* gaseous AlMe(NCO), name: (isocyanato)(methyl)aluminium: ωB97M-V without VV10//ωB97X-D3(BJ) (remark: not checked against measurements) mean static electronic polarisability 10.9 Å^3
* RhAl in Pm-3m, #221, Al–vacancy pair on the Rh sublattice: GGA-PBEsol (remark: the same calculation in r2SCAN missed its lab check on diffusion in compounds) migration barrier 3.56 eV, diffusion activation energy Q, E_f + Em, stoichiometric composition at 300 °C 7.42 eV
* (0001) face of hexagonal-phase La2O3 after hydroxylation, with OH at an areal density of 10.0 nm⁻², Si atom (in C3H9Si; bonded to 3 C, and to O of the surface) of the adsorbed product of the step O-H* + SiMe3(NMe2) → O-SiMe3* + HNMe2, surface coverage 0.83 nm⁻²: HSE06 ΔSCF on r2SCAN+rVV10 geometries (remark: its lab check passed, but had no case like this; one of several forms of this termination; the surface is metastable, as it has a lower form; the product may have lower forms; a little less sure, as it converged slowly) silicon 2p3/2 ionisation energy referred to the adsorbate-free surface's vacuum level after calibration against a single measured line 104.55 eV
* clean TiN(100), reaction pyrrole → NC4H4* + H* (by N-H scission, with the H going to the surface's N), 10 Pa gas pressure, 1.16 nm² cell: transition-state theory on r2SCAN+rVV10 (remark: this method missed its lab check on sticking probabilities) Arrhenius parameter Ea for the rate constant from the adsorbed state at 250 °C 0.40 eV, log10(ν / s⁻¹) of the reaction out of the adsorbed state at 250 °C 12.5, log10 of the rate constant from the adsorbed state in s⁻¹ at 250 °C 8.6, log10(k_rev/s⁻¹) at 250 °C 10.7, log10(forward TOF / s⁻¹) at 250 °C, without the back reaction 3.6
* clean NiAl(110), reaction [C6H6N]* + MoCl5 → Cl* + [C6H6N]MoCl4 at a full inhibitor layer of aniline (bound by aniline → C6H6N* + ½ H2; 4.3 per nm²), 10 Pa gas pressure, 0.92 nm² cell: transition-state theory on rev-vdW-DF2//r2SCAN+rVV10 (remark: not checked against measurements; a lower path may exist; from a constrained structure, not a true saddle; other bonds change too; the top may be a constrained point on the way into the layer; with estimated vibrations) log10(k_rev/s⁻¹) at 400 °C -6.8
* amorphous InGaZnO4, Ga atom (bonded to 4 O; 3.73 Å from the defect) at an O vacancy (charge 0; the missing O was bonded to 3 In and 1 Zn; nearest metals In at 1.7 Å, Zn at 1.7 Å, In at 2.3 Å, In at 2.6 Å and Ga at 3.6 Å): r²SCAN (remark: not checked against measurements; a learned potential made the glass; with the core hole its sign may differ) initial-state Ga 1s core-level binding energy shift relative to the Ga average in the defect-free film -0.11 eV, defect-induced initial-state shift in the Ga 1s binding energy of the same atom -0.05 eV
* adsorbed Si2H6 + adsorbed Br → adsorbed SiH3SiH2 + adsorbed HBr on Si-terminated NbSi2(10-12): rev-vdW-DF2 breaking Si-H bond distance at the TS 2.34 angstrom, dTS(H-Br), forming bond 1.75 angstrom, magnitude of the TS imaginary frequency with the slab atoms held fixed 698 cm^-1, net Bader charge of the adsorbate at the transition state -0.70 e, zero-point energy correction to the forward activation energy -0.09 eV
* MoSi2 in I4/mmm, #139, unsupported (110) film with a thickness of 1.81 nm, made, 8 atomic layers thick, top surface covered by an ordered nitrogen overlayer at 5.6 atoms nm⁻²: RPBE on rescaled r2SCAN geometries (remark: not checked against measurements) adsorption energy per N atom relative to ½ N2 (negative = bound, no ZPE) -0.21 eV
* atomic H adsorbed on Rh(111) precovered with 1.3 (Cp) per nm², 1.57 nm² cell: r2SCAN+rVV10//rev-vdW-DF2 (remark: the same calculation in rev-vdW-DF2 missed its lab check on clean surfaces; the slab's lower magnetic state isn't used) H2(g)-referenced formation energy -0.64 eV
* a-InZnO (In:Zn = 1:2), O atom (bonded to 1 In and 3 Zn; 3.10 Å from the defect) at interstitial H (charge -1; as a hydroxyl; nearest metals Zn at 2.4 Å, In at 2.4 Å, In at 2.8 Å, Zn at 3.0 Å and In at 3.0 Å): LAK on r2SCAN geometries (remark: such values missed their lab check; a learned potential made the glass; it may ionize in a larger cell; metals trap two of the electrons, and in HSE06 such forms are almost never as stable as charge +1) NQCC C_Q for ¹⁷O -3.41 MHz
* outward hopping of H at the Al termination of Al3Ti(110), 1.4 × 10¹⁴ H atoms/cm², from the preferred site 2.15–4.3 Å deep to the preferred subsurface site in the top 2.15 Å, tunneling not included: rev-vdW-DF2 + harmonic transition-state theory (remark: not checked against measurements) log10 of the rate coefficient in 1/s at 200 °C 10.7, log10 of the rate coefficient in 1/s at 300 °C 11.1, log10 of the rate coefficient in 1/s at 400 °C 11.4
* corundum V2O3 in R-3c: r2SCAN+rVV10//rev-vdW-DF2 (remark: open d shells are described poorly without a U; a lower electronic state may exist; on a k-mesh that can miss the band edges) theoretical band gap Eg 0.02 eV [experimental value: V2O3 (monoclinic, C2/c): optical gap 0.66 eV (low-temperature insulating phase)]
* amorphous multicomponent oxide with In, Ga and Zn cations in a mole ratio of 5:1:3, O atom (bonded to 3 In; 3.28 Å from the defect) at an O vacancy (charge 0; the missing O was bonded to 2 In, 1 Ga and 1 Zn; nearest metals In at 1.6 Å, In at 2.0 Å, Zn at 2.5 Å, Ga at 2.8 Å and Zn at 3.6 Å): LAK on r2SCAN geometries (remark: such values missed their lab check; a learned potential made the glass) NQCC C_Q for ¹⁷O 4.21 MHz
* Ni5Al3 in Cmmm, #65, stoichiometric, a < b: PBEsol + transition-state theory with r2SCAN vibrations (remark: the same calculation in r2SCAN missed its lab check on diffusion in compounds; a lower path may exist) Ea of Al net-transport diffusivity (not tracer) at 300 °C, ∥ c 2.88 eV, log10 of the mass-transport (non-tracer) diffusion coefficient of Al along the c axis in cm²/s at 100 °C -40.0, log10 of the mass-transport (non-tracer) diffusion coefficient of Al along the c axis in cm²/s at 300 °C -26.4, log10 of the mass-transport (non-tracer) diffusion coefficient of Al along the c axis in cm²/s at 400 °C -22.6
* Sr-substituted polar orthorhombic ZrO2 with Sr on 3.12% of cation sites and 1.56% of the O sites vacant to compensate it, +3% biaxially strained (111) film, disorder represented by a single Zr31SrO63 SQS, concerted polarization flip, polar and spacer layers exchanging roles: r²SCAN (remark: the same calculation in r2SCAN+rVV10 missed its lab check; real films switch at far lower fields) theoretical intrinsic coercivity from the steepest slope of the polarization-reversal path, forward 6.3 MV/cm, intrinsic Ec from the steepest slope of the path (backward) 3.8 MV/cm
* gas-phase reaction MoBr3 → MoBr2 + Br: ωB97M-V//PBE0-D3(BJ) bond-breaking enthalpy at 298 K 307.6 kJ/mol, reaction Gibbs energy, ΔrG, at T = 298 K and p = 1 bar 267 kJ/mol, reaction Gibbs energy, ΔrG, at T = 500 K and p = 1 bar 237 kJ/mol, reaction Gibbs energy, ΔrG, at T = 700 K and p = 1 bar 208 kJ/mol